Computed values

Sn2ZnSe3 (P-3m1); PET-OMAD-S (machine-learned potential) (remark: without LO-TO splitting); ω_max(Γ): 167 cm⁻¹
Al5BN8Y2 (P3m1, #156), at 3 gigapascals; GGA-PBE; electron band mass: 0.35 m_e
Al2InN4Sc (P3m1, #156), ε_biax = -3% in the (10-10) plane, all other strains zero; HSE; calculated band gap: 2.87 eV
FeGeIr3Ni3 (P4mm, #99); PBE+rVV10L (remark: not the ground state; doubtful: it includes the strain energy of another functional's geometry); formation energy from the elements: -0.08 eV atom⁻¹
O5TiW (Pm, #6); GGA-PBEsol; formation energy from the elements: -2.47 eV atom⁻¹
rocksalt CeSb; GGA-PBEsol; atomic volume: 30.6 Å³ per atom
AgCu6In5 (P3m1, #156); r²SCAN; density of electronic states g(E) within roughly 0.4 eV on either side of the Fermi level: 0.335 states/eV per atom
GeMn3 (Pm-3m, #221); GGA-PBEsol; formation energy from the elements: -0.06 eV atom⁻¹
C2SiTa (P3m1, #156), ordered P3m1 structure with 12% unlike-atom pairs; PET-OMAD-S (machine-learned potential); atomic volume: 12.2 Å³ per atom
WMoO4 (P-6m2), -0.5% uniaxial strain along [1-100]; PET-MAD-S 1.6+D3(BJ) (machine-learned potential) (remark: without LO-TO splitting); ω_max(Γ): 785 cm⁻¹
GeMgP2 (Pna21, #33); PET-OMat-S (machine-learned potential); formation energy from the elements: -0.33 eV atom⁻¹
GaIn3SSe3, atomically thin sheet, biaxial in-plane strain ε = +1.2%; GGA-PBE; average distance from each atom to its closest neighbor: 2.575 Å; vertical distance between the top and bottom atoms: 5.257 Å; min. Ga–1NN distance: 2.513 Å; distance from Ga to its farthest first-shell neighbor: 2.670 Å